crystal	system	functional	remark	result
hydroxylated (0001) surface of α-quartz SiO₂ with 9.7 geminal Si-OH groups per nm²	etch step (*O)SiF3 + HBr(g) → *OH + SiBrF3(g) (HBr breaking the last Si-O back bond; once the site has reacted with 1 HF), computational cell spanning 1.44 nm² in the surface plane	transition-state theory on HSE06-D3(BJ)//r2SCAN+rVV10 with a ωB97M-V cluster correction	r2SCAN+rVV10 missed its lab check on barriers	base-10 logarithm of the reaction rate in s⁻¹ per unoccupied site, starting from the gaseous reactant at 1 Torr and 25 °C -23.2; base-10 logarithm of the reaction rate in s⁻¹ per unoccupied site, starting from the gaseous reactant at 1 Torr and 250 °C -12.3; base-10 logarithm of the reaction rate in s⁻¹ per unoccupied site, starting from the gaseous reactant at 1 Torr and 600 °C -6.5; log10 of the rate constant in s⁻¹ for reaction from the adsorbed state at 25 °C -16.5; log10 of the rate constant in s⁻¹ for reaction from the adsorbed state at 250 °C -4.2
beta-Si₃N₄ (0001) surface bearing 6.0 NH₂ and 6.0 NH per nm²	etch step (*N)2(*NH)Si(NH2) + HF(g) → (*N)2(*NH)SiF + NH3(g) (HF replacing NH2), simulation cell with a 1.50 nm² cross-section parallel to the surface	transition-state theory on HSE06-D3(BJ)//r2SCAN+rVV10	r2SCAN+rVV10 missed its lab check on barriers	log10 of the rate per vacant site in s⁻¹ for barrier crossing from the gas phase, 1 Torr and 250 °C -2.6; log10 of the rate per vacant site in s⁻¹ for barrier crossing from the gas phase, 1 Torr and 600 °C -0.6; log10 of the rate constant (s⁻¹) from the adsorbed state at 25 °C -7.8; log10 of the rate constant (s⁻¹) from the adsorbed state at 250 °C 0.9; log10 of the rate constant (s⁻¹) from the adsorbed state at 600 °C 5.5
clean strained Si(001)-(2×1), ε∥ = −1.5%	reaction Ge2H6(g) → GeH3* + GeH3* (dissociative adsorption; the two halves go to facing atoms of two dimer rows) at whichever two nearby dimer atoms give the lowest path (bare Si and bare Si), cell cross-section 2.29 nm² parallel to the surface	transition-state theory on HSE06-D3(BJ)//r2SCAN+rVV10	r2SCAN+rVV10 missed its lab check on barriers; a state with two lone dangling bonds may have a lower, spin-polarized form	log₁₀ of the rate of crossing the barrier from the gas, per free site, in s⁻¹, at p = 1 Torr and T = 400 °C 3.5; log₁₀ of the rate of crossing the barrier from the gas, per free site, in s⁻¹, at p = 1 Torr and T = 600 °C 3.2; log₁₀ of the rate of crossing the barrier from the gas, per free site, in s⁻¹, at p = 1 Torr and T = 800 °C 3.0; log₁₀ of the rate of crossing the barrier from the gas, per free site, in s⁻¹, at p = 1 Torr and T = 1000 °C 2.9; log10 of the rate constant in s⁻¹ from the adsorbed state at 400 °C 8.5; log10 of the rate constant in s⁻¹ from the adsorbed state at 600 °C 9.4
F-covered Ge(111)	reaction H2(g) + F* → H* + HF(g) (exchange with a surface group; the two bonds swap partners) at a surface Ge atom, 1.25 nm² cell	transition-state theory on HSE06-D3(BJ)//r2SCAN+rVV10	not checked against measurements	log₁₀ of the rate of crossing the barrier from the gas, per free site, in s⁻¹, at p = 1 Torr and T = 300 °C -10.0; log₁₀ of the rate of crossing the barrier from the gas, per free site, in s⁻¹, at p = 1 Torr and T = 400 °C -7.9; log₁₀ of the rate of crossing the barrier from the gas, per free site, in s⁻¹, at p = 1 Torr and T = 500 °C -6.3
OH-terminated amorphous InGaZnO₄ (6.9 OH/nm²)	reaction O-Ti(OiPr)3* + H2O → O-Ti(OH)(OiPr)2* + iPrOH (co-reactant's ligand exchange; following O-H* + Ti(OiPr)4 → O-Ti(OiPr)3* + iPrOH; the grafted Ti is bonded to one O and one OH of the surface), cell cross-section 1.16 nm² parallel to the surface	transition-state theory on r2SCAN+rVV10	this method missed its lab check on barriers; one patch of a glass that a learned potential made; the products lie above the transition state	log₁₀ of the rate of crossing the barrier from the gas, per free site, in s⁻¹, at p = 1 Torr and T = 200 °C 2.7; log₁₀ of the rate of crossing the barrier from the gas, per free site, in s⁻¹, at p = 1 Torr and T = 300 °C 2.6; log₁₀ of the rate of crossing the barrier from the gas, per free site, in s⁻¹, at p = 1 Torr and T = 400 °C 2.6; log10 of the rate constant in s⁻¹ from the adsorbed state at 100 °C 1.2; log10 of the rate constant in s⁻¹ from the adsorbed state at 200 °C 3.6; log10 of the rate constant in s⁻¹ from the adsorbed state at 300 °C 5.2
H-covered (0001̄) face of 4H-SiC	reaction SiCl2(g) + H* → SiHCl2* (insertion in a surface bond) at a surface C atom, cell cross-section 0.98 nm² parallel to the surface	transition-state theory on HSE06-D3(BJ)//r2SCAN+rVV10	not checked against measurements	log₁₀ of the rate of crossing the barrier from the gas, per free site, in s⁻¹, at p = 1 Torr and T = 1100 °C -2.6; log₁₀ of the rate of crossing the barrier from the gas, per free site, in s⁻¹, at p = 1 Torr and T = 1350 °C -1.8; log₁₀ of the rate of crossing the barrier from the gas, per free site, in s⁻¹, at p = 1 Torr and T = 1600 °C -1.1; log10 of the rate constant in s⁻¹ from the adsorbed state at 1100 °C 5.7; log10 of the rate constant in s⁻¹ from the adsorbed state at 1350 °C 6.7; log10 of the rate constant in s⁻¹ from the adsorbed state at 1600 °C 7.5
otherwise H-terminated Si(001)-(2×1)	reaction H2O(g) → OH* + H* (dissociative adsorption; OH goes to the Si atom and H to the Ge atom) at the two atoms of one dimer (bare Si and bare Ge), cell cross-section 2.36 nm² parallel to the surface	transition-state theory on RPBE//r2SCAN+rVV10	r2SCAN+rVV10 missed its lab check on barriers	log₁₀ of the rate of crossing the barrier from the gas, per free site, in s⁻¹, at p = 1 Torr and T = 400 °C 1.8; log₁₀ of the rate of crossing the barrier from the gas, per free site, in s⁻¹, at p = 1 Torr and T = 600 °C 2.0; log₁₀ of the rate of crossing the barrier from the gas, per free site, in s⁻¹, at p = 1 Torr and T = 800 °C 2.1; log₁₀ of the rate of crossing the barrier from the gas, per free site, in s⁻¹, at p = 1 Torr and T = 1000 °C 2.2; log10 of the rate constant in s⁻¹ from the adsorbed state at 400 °C 10.2; log10 of the rate constant in s⁻¹ from the adsorbed state at 600 °C 10.7